compound  space group  case  functional  remark  result
RhAsS  P213  (110) surface, 8.1 Å film  HSE06 hybrid DFT  -  ionization energy 4.67 eV
Cu1 Ge1 Hf2(010)  P2_1/m  5.6-Å-thick slab  HSE06 hybrid DFT  -  density of states within about 0.2 eV of the Fermi level 0.613 states/eV per atom
Co1 Fe5 Ge1 Mn1  Pm  -  DFT (PBEsol)  -  volume 11.1 Å³/atom
Pb4 Se2 Sn1 Te3(010)  Imm2  6.3-Å-thick slab  r²SCAN+rVV10  doubtful: it includes the strain energy of another functional's geometry  surface energy 0.25 J/m2
Cr1 Cu8(001)  I4/mmm  5.4-Å-thick slab  HSEsol  -  calculated band gap 0.00 eV
Al2 Cr1 Mn2 Mo2 W1  P-4m2  -  PBEsol+DMFT  -  largest lasting moment of a d shell in the paramagnet 1.626 μB; largest instantaneous moment of a d shell 2.516 μB; mass enhancement of the quasiparticles 2.221
K2 O6 Ru1 Sc1  Fm-3m  neutral Sc on the K site, 40-site supercell, all Δμ = 0 relative to the elemental phases  r²SCAN+rVV10  -  defect formation energy -4.82 eV
Ca2AsH  P4/nmm  -  HSE06 hybrid DFT  -  calculated smallest direct gap 2.205 eV
Al1 Ga2 N4 Sc1  Pm  -  DFT (PBEsol)  -  lattice constant a 5.190 Å; lattice constant b 3.237 Å; lattice constant c 5.628 Å
Al1 Ga3 N4(11-20)  R3m  4.7-Å-thick slab  r²SCAN+D4  -  electron affinity 3.93 eV
Fe3Sn  P63/mmc  (10-10) surface, 4.6 Å film  DFT (PBEsol)  -  mean distance to the nearest neighbour 2.402 Å; distance between the film's outermost nuclei 3.344 Å; shortest distance between two atoms 2.306 Å
Al5 Ba1 Ni1 Pt1  Imm2  -  DFT (PBEsol)  -  density of states within about 0.2 eV of the Fermi level 0.325 states/eV per atom